Computed values

Pmc21 MgZnO2 doped with 1.3×10^21 cm^-3 W on Zn sites (6.25% substitution), ordered alloy, periodic array of neutral dopants, at the undoped r2SCAN lattice, site symmetry 1, no spin-orbit coupling; LAK on r2SCAN geometries (remark: not checked against measurements; another form is close in energy, and other methods may prefer it); mean energy of the second-lowest minority-spin W d level in the conduction band (above the valence band edge) 5.61 eV; bottom of the second-lowest minority-spin W d level in the conduction band (above the valence band edge) 5.06 eV; top of the second-lowest minority-spin W d level in the conduction band (above the valence band edge) 5.99 eV; filling of the second-lowest minority-spin W d level in the conduction band 0.0 %; share on W of the second-lowest minority-spin W d level in the conduction band 42 %
Ba/W co-doped orthorhombic Pbcn Hf0.5Zr0.5O2 with 6.25% Ba and 6.25% W on the cation sites, cell and ions relaxed to zero stress, single Hf14Zr14Ba2W2O64 SQS cell; r2SCAN+rVV10; volume per cation site 36.52 Å³
(-111) facet of monoclinic HfO2 with an added HF loading of 1.5 per nm² on the formerly bare surface, recoil ejection of F from the surface, F bonded to 1 surface Hf atom and 0.07 Å lower than the highest atom, initial velocity along the outward normal, 1.31 nm² supercell, T = 0 K; RPBE on r2SCAN geometries (remark: not checked against measurements); frozen-atom removal energy (to take neutral F far away with every atom frozen) 6.90 eV
WC-type TaN, complex of a N vacancy defect and S substituting for N, at the energy minimum of the migration path; r²SCAN (remark: a rival form or path lies close; not checked against measurements); relaxation volume 9.4 Å³
Ir(111) (clean), band of the bend of SiH bonded to three Ir (the higher in wavenumber of 2 such; one mode per cell) at the reacting site after the step SiH2Cl* → SiH2* + Cl* (earlier: SiH2Cl2 dissociates at its bond to Cl), 1.0 nm² supercell; PBEsol (remark: such values missed their lab check in r2SCAN+rVV10; one H had left the Si atom beforehand, which the equation doesn't show; the product may have lower forms); harmonic wavenumber 566 cm-1
wurtzite polymorph of AlN with As substituting for 2.08 of every 100 anions, Al48N47As supercell, zero stress, monodomain; HSE06 (remark: not checked against measurements); piezoelectric constant e33 1.54 C/m²; piezoelectric constant e31 -0.58 C/m²; piezoelectric constant e15 -0.32 C/m²; piezoelectric constant e31,f of a clamped film -1.03 C/m²
hexagonal BN, complex of a N-on-B antisite defect and Al substituting for B, at the measured lattice, charge +1, spin 1/2, about C1 symmetry, nucleus: N with 3 B at 1.42 to 1.45 Å, 2.89 Å from the atom with the most spin; DD-PBE0 on HSE06 geometries; isotropic ¹⁴N hyperfine coupling a 1.21 MHz; axial ¹⁴N hyperfine coupling b (A∥ = a + 2b) 1.61 MHz; quadrupole coupling eQVzz/h of ¹⁴N -0.21 MHz; net spin on the atom (in its Voronoi cell) 0.029 electrons
the reaction Al(CH3)3* → Al(CH3)2* + CH3* on Al-terminated Al3Ta(110) precovered with 3.6 N(CH3)2 per nm², 1.4 nm² cell; optB88-vdW//rev-vdW-DF2 (remark: the same calculation in rev-vdW-DF2 missed its lab check on clean surfaces' barriers; the layer rearranges into a higher form than its reference, and a lower one may exist; the saddle has no imaginary mode on a rigid slab; the barrier may be too low, as DFT didn't follow the whole path; the saddle is mainly another motion than the bond's breaking); reverse activation barrier from the separately adsorbed products 1.01 eV
beta-ZrF4 (100), ligand transfer F* + In(CH3)3 → CH3* + InF(CH3)2, which hands CH3 to a top Zr atom (originally bonded to 6 F), surface unit cell of 1.54 nm²; transition-state theory on r2SCAN+rVV10 (remark: this method missed its lab check on barriers; a lower path may exist; the products lie above the transition state); log10 of the rate constant of crossing the barrier in s⁻¹ (from the adsorbed state, 150 °C) 9.1; log10 of the rate constant of crossing the barrier in s⁻¹ (from the adsorbed state, 250 °C) 9.6; log10 of the rate constant of crossing the barrier in s⁻¹ (from the adsorbed state, 350 °C) 10.0
hydroxylated α-cristobalite SiO2(101) (single silanols, 4.9 OH/nm²), gain peak (mostly the symmetric C-H stretch of CH3 bonded to N) in the infrared difference spectrum (after less before, reacting groups only, field normal to the surface, 20 cm-1 line width) of the step Hf-O-H* + Hf(NMe2)4 → Hf-O-Hf(NMe2)3* + HNMe2 (earlier: HfCl4 binds at O-H and loses Cl as HCl, then H2O replaces the grafted group's Cl with OH, releasing HCl (three times)), 1.6 nm² supercell; r2SCAN+rVV10 (remark: not checked against measurements; the product may have lower forms); infrared intensity gained (per cell, as that of one line of the same height) 170 km/mol
SiCH3* on Si-terminated IrSi(011) (b < a < c) at a preadsorbed Si coverage of 12.7 nm⁻², 1.57 nm² surface supercell; rev-vdW-DF2 (remark: this method missed its lab check on clean surfaces; the surface itself rearranges); formation energy (against CH4(g), SiH4(g) and H2(g)) -0.37 eV; change in adsorption energy from the clean surface (positive if weaker) 0.52 eV
reaction Al(iPr-amd)Cl2* → AlCl2* + iPr-amd* on Al/Cu-terminated θ-CuAl2(101), iPr-amd: N,N'-diisopropylacetamidinate; harmonic transition-state theory on rev-vdW-DF2 (remark: this method missed its lab check on barriers); log10 of the forward rate constant in s⁻¹ (200 °C) 1.5; log10 of the forward rate constant in s⁻¹ (300 °C) 3.5; log10 of the forward rate constant in s⁻¹ (400 °C) 4.8; log10 of the backward rate constant in s⁻¹ (300 °C, per site at unit coverages) 3.5; log10 of the reaction probability per collision from the gas (300 °C) -6.8
reaction AlH2(N(CH3)2)* → AlH(N(CH3)2)* + H* on Al-terminated D023-ZrAl3(110); RPBE//rev-vdW-DF2 (remark: this method puts whole depositions too far uphill); reaction energy (each species adsorbed separately) 0.11 eV
Ga_Sn point defect in unsupported puckered 2D SnSe; rev-vdW-DF2 (remark: a lower bound, as the guest's own compounds aren't counted; not checked against measurements); formation energy when neutral (Sn-rich, with Ga from solid Ga) 0.54 eV; formation energy when neutral (Se-rich, with Ga from solid Ga) -0.14 eV
bare GaSb(110) slab, etch step *SbH + HBr(g) → Br (on 1 Ga) + *SbH-H (HBr splitting its H-Br bond; once the site has reacted with 1 HBr), 1.58 nm² supercell; transition-state theory on RPBE//r2SCAN+rVV10 (remark: not checked against measurements; a barrierless path may exist); log10 of the rate of crossing the barrier in s⁻¹ (from the gas at 1 Torr, per free site, 250 °C) -0.8; log10 of the rate of crossing the barrier in s⁻¹ (from the gas at 1 Torr, per free site, 600 °C) 0.8; log10 of the rate constant of crossing the barrier in s⁻¹ (from the adsorbed state, 25 °C) 3.6; log10 of the rate constant of crossing the barrier in s⁻¹ (from the adsorbed state, 250 °C) 7.7
reaction Co(tmeda)(C2H5)Cl* → Co(tmeda)(C2H4)Cl* + H* on Co(0001), tmeda: tetramethylethylenediamine; harmonic transition-state theory on optB88-vdW//rev-vdW-DF2 (remark: the same calculation in rev-vdW-DF2 missed its lab check on barriers; the barrier may be far too high, as the path may not begin at the reactant's lowest pose; further bonds break past the saddle); log10 of the forward rate constant in s⁻¹ (200 °C) -3.1; log10 of the forward rate constant in s⁻¹ (300 °C) -0.5; log10 of the forward rate constant in s⁻¹ (400 °C) 1.3
zinc-blende GaP, Cr substituting for Ga, most stable geometry for each charge state; DD-r2SCAN (remark: not checked against measurements); transition level above valence band (+1/0) 0.39 eV; pressure coefficient of the transition level's height above the valence band (+1/0) 3 meV/GPa; pressure coefficient of the transition level's depth below the conduction band (+1/0) -21 meV/GPa; vs expt.: GaP (F-43m): defect level above the valence band 0.5 eV (for Cr, donor (0/+), substitutional on cation site)
a-In-Ga-O (cation ratio In:Ga = 1:5), Ga atom (bonded to 4 O; 3.97 Å from the defect) at an O vacancy (charge +2; the missing O was bonded to 3 Ga; nearest metals Ga at 1.4 Å, Ga at 2.2 Å, Ga at 2.4 Å, Ga at 3.4 Å and Ga at 3.5 Å); r²SCAN (remark: such values missed their lab check; a learned potential made the glass; the structure isn't a minimum in HSE06; includes a lasting rearrangement of the glass; the sign means little, as η is near 1); quadrupole coupling C_Q of ⁷¹Ga -15.8 MHz; field-gradient asymmetry η 0.92
gas-phase adduct of Al(CH3O)2(CH3) with CH3OH preceding protonolysis to Al(CH3O)3 and CH4, spin-zero state; ωB97X-D3(BJ); H-C distance (bond that the reaction forms) 3.69 Å; H-C Mayer bond order (bond that the reaction forms) 0.00
polar orthorhombic (Pca21) Hf0.5Zr0.5O2 with Sn on 6.25% of the cation sites, (001) film at +2% biaxial strain, one quasi-random Hf15Zr15Sn2O64 cell, uniform polarization reversal with the polar and spacer layers swapping roles; PBEsol (remark: not checked against measurements); switching barrier 10.3 meV per formula unit; energy of the reversed state relative to the start, with the dopants left in place -0.1 meV per formula unit; spontaneous polarization (half the charge switched along c) 43.4 μC/cm²
Mo5Si3 (space group I4/mcm), added Mo atom, in a Si site, the original Si pushed off it; PBEsol + dilute-defect thermodynamics (remark: not checked against measurements); effective formation energy at low temperature (stoichiometric crystal) 5.68 eV
bare (110) surface of RuO2, ordered monolayer of the phosphonic acid C6H7O3P (R-PO(OH)2 → RPO3H* + H*, R = phenyl, H* on a surface anion), packing density 3.4 molecules/nm², 2 per supercell; rev-vdW-DF2 (remark: not checked against measurements; r2SCAN+rVV10's magnetism here may be an artefact; without spin, though the layer may be magnetic); reaction energy per molecule (from the uncoated surface and the gas, negative if favourable) -3.31 eV; reaction energy per area (from the uncoated surface and the gas, negative if favourable) -11.3 eV/nm²
model 2 of an amorphous SiO2 film on amorphous InGaZnO4, O atom (bonded to 1 H at 0.97 Å, 1 Ga at 1.99 Å, 1 Zn at 2.17 Å and 1 In at 2.20 Å; bonded to the added H; 3.2 Å into the amorphous InGaZnO4 from the interface) at Cu on Ga's site with added H (charge 0; spin moment 1 μB; 3.6 Å into the amorphous InGaZnO4 from the interface) in a stack; r2SCAN ΔSCF on HSE06 geometries (remark: atoms' shifts narrowly missed their lab check; one small model of the interface; the mean of any spin-split line; a lower structure may be missing); core-level O 1s binding-energy shift (relative to the same atom without the defect) 2.17 eV
an extra Ga atom in amorphous SiO2 of low density, charge +1, mean over cells; DD-PBE0 on r2SCAN geometries (remark: not checked against measurements; the glass is a bond-switching model); barrier to migrate 10 Å from its lowest site 0.39 eV
clean Si0.5Ge0.5(100) p(2×2) with asymmetric dimers, etch step CH3F(g) → CH3 (on 1 Ge) + F (on 1 Si) (CH3F breaking its C-F bond), 1.22 nm² supercell; r2SCAN+rVV10 (remark: one random arrangement of the alloy); change in the cell's outward dipole (at the transition state, from the surface before the step) 0.25 e Å; Hirshfeld charge of the reacting Ge atom (at the transition state) -0.08 e; Hirshfeld charge of the reacting Si atom (at the transition state) 0.12 e; Hirshfeld charge of the reacting C atom (at the transition state) 0.03 e; Hirshfeld charge of the reacting F atom (at the transition state) -0.07 e; change in the cell's outward dipole (with the products adsorbed, from the surface before the step) 0.03 e Å
reaction Rh(hfac)(CO)2* → Rh(CO)2* + hfac* on Rh(111) precovered with 23.5 B per nm², 1.57 nm² cell, hfac: hexafluoroacetylacetonate; harmonic transition-state theory on r2SCAN+rVV10//rev-vdW-DF2 (remark: the same calculation in rev-vdW-DF2 missed its lab check on clean surfaces' barriers; the layer has a lower arrangement that the search missed; the saddle has no imaginary mode on a rigid slab; the surface itself rearranges; the search may have missed a lower arrangement of the layer; DFT didn't follow the whole path; an earlier saddle may be higher; the slab's lower magnetic state isn't used; may be too fast, as any rise to the separated fragments isn't counted); log10 of the reaction probability per collision from the gas (300 °C) 0.0
zinc-blende InP, In-on-P antisite defect, charge q = 0, electron spin 1, symmetry ≈ C_3v; PBEsol on HSE06 geometries; net spin on all the In atoms 1.17 electrons; net spin on all the P atoms 0.83 electrons
4H-SiC, complex of Sc substituting for Si and O substituting for C, 4H polytype, charge 0, spin 1/2, on the hexagonal site of C and the quasi-cubic site of Si, about C1 symmetry, nucleus: Si with 4 C at 1.83 to 1.90 Å, 3.06 Å from the atom with the most spin; DD-PBE0 on HSE06 geometries (remark: the isotropic part lacks core polarization); isotropic ²⁹Si hyperfine coupling a -21.1 MHz; axial ²⁹Si hyperfine coupling b (A∥ = a + 2b) -0.77 MHz
F/Si(100)-(2×1) (two F per dimer, one on each atom), one impact of a neutral 50 eV Ar atom, impinging along the normal, 0.1 Å off the middle of the widest gap between top atoms, lateral distances 1.89 Å to Si sitting 1.2 Å below the top and 0.15 Å to Si sitting 2.5 Å below the top, 0 K slab, depths referenced to the host's top atom (positive below, negative above); r2SCAN molecular dynamics (remark: one trajectory, not a mean); distance from the projectile to its nearest atom (at 503.9 fs) 2.72 Å
hydroxylated (0001) surface of hexagonal La2O3 with 10.0 OH groups per nm², F atom (bonded to La of the surface; accepting 3 H bonds from O) of reacted F2 (split into 2 × F (on La)), adsorbate coverage of 0.83 per nm²; r2SCAN ΔSCF on r2SCAN+rVV10 geometries (remark: its lab check passed, but had no case like this; one of several forms of this termination; the surface is metastable, as it has a lower form; other products may be lower; a little less sure, as it converged slowly); core-level F 1s binding energy (from the vacuum level of the adsorbate-free surface, calibrated to one measured line) 686.59 eV
wet-etch step in which H3PO4 in water breaks the Zr-O bond of the ZrO2 cluster model Zr(OH)3-OZr(OH)3, 3 extra explicit H2O, [etchant] = 1 M, incoming ligand coordinates to the metal first; ωB97M-V/C-PCM//B3LYP-D4 (remark: this method missed its lab check; includes the metal's uptake of water; the metal may hold too few waters; forms with a further bridge, which can be much lower, were left out); Gibbs energy of the second transition state relative to the separated reactants (H transfer, 25 °C) -138.7 kJ/mol; Gibbs energy of the second intermediate relative to the separated reactants (with the bond whole and a new group other than water on the metal, 25 °C) -155.7 kJ/mol; Gibbs energy of the third transition state relative to the separated reactants (Zr-O breaks, 25 °C) -115.3 kJ/mol
Na2Si2O5 glass, reaction Si-O + HF → Si-F + H-O of one molecule with one Si-O bond, at one 1.58 Å bond picked for a low product, with the attacked Si bonded to 4 O, and the leaving O to 1 Si and 3 Na at angles of 98°, 104° and 114° to the bond, in the product; r2SCAN+rVV10 (remark: a learned potential made the glass; other bonds change too; the molecule splits at another bond first; the attacked bond doesn't fully break); distance from the attacked Si to the leaving O 1.67 Å; distance from the attacked Si to the molecule's F 1.83 Å; distance from the molecule's F to the transferred H 3.15 Å; distance from the leaving O to the transferred H 1.01 Å